DFT results

Formula & Space group & Case & Theory & Surface energy [J m-2] \\
\hline
ScCo4Sn2Ge4 & I-42m & (001) surface, 8.3 Å film & r2SCAN+rVV10 & 1.59 \\
HgBi2 & P-3m1 & (0001) surface, 10.7 Å film & PET-MAD-S 1.6 (machine-learned potential) & 0.90 \\